First-principles data

MgSi5 (P-6m2) / mBEEF / average volume per atom 15 Å3/atom
Hf2TiSe4S2 (C2/m) / r2SCAN+D3(BJ) / average volume per atom 23 Å3/atom
BaSrAg2S2Se (Cm), at 1 GPa / PET-OMat-S+D3(BJ) (machine-learned potential) / average volume per atom 26 Å3/atom
Ti3Ru (P4/mmm) / LDA / average volume per atom 15 Å3/atom
SrCa3S4 (P4/mmm), -1.5% uniaxial strain along [110] / HSE / average volume per atom 24 Å3/atom
CdEr3N (Pm-3m) / HISS / average volume per atom 22 Å3/atom
POFCl2 (P21/c) / r2SCAN+D4 / average volume per atom 21 Å3/atom
BaSrNBr (R3m) / PET-OMAD-S (machine-learned potential) / average volume per atom 26 Å3/atom
ErMnNi4 (F-43m) / GGA-PBEsol / average volume per atom 13 Å3/atom
AlInN2 (P-4m2) / GGA-PBEsol / average volume per atom 13 Å3/atom
B2PSb (R3m) / PET-OMat-S+D3(BJ) (machine-learned potential) / average volume per atom 15 Å3/atom
PbB2Se4 (I422) / r²SCAN / average volume per atom 22 Å3/atom